Computed values

Calculations on β-Si3N4(10-10) with 3.0 HF/nm² adsorbed on the bare surface (1.32 nm² cell) with r²SCAN+rVV10 (remark: a rebuilt layer, which a real surface needn't reach) yield a shift of the vacuum level from the unmodified surface (against the potential deep in the slab) of -0.28 eV.

Calculations on Si0.5Ge0.5(100)-(2×1), with one Cl on each dimer atom, after replacing 1.6 Cl per nm² by F (1.23 nm² cell) with RPBE//r²SCAN+rVV10 (remark: one random arrangement of the alloy; r2SCAN+rVV10 missed its lab check on level shifts) yield a shift of the vacuum level from the unmodified surface (against the potential deep in the slab) of 0.14 eV.

Calculations on 1L-MoS2 after S → F exchange of 11.5 S per nm² (1.40 nm² cell) with rev-vdW-DF2//r²SCAN+rVV10 yield a shift of the vacuum level from the unmodified surface (against the potential deep in the slab) of -0.42 eV.

Calculations on initially clean bixbyite In2O3(111) after adsorption of 0.6 HCl/nm² (1.78 nm² cell) with rev-vdW-DF2//r²SCAN+rVV10 yield a shift of the vacuum level from the unmodified surface (against the potential deep in the slab) of -0.04 eV.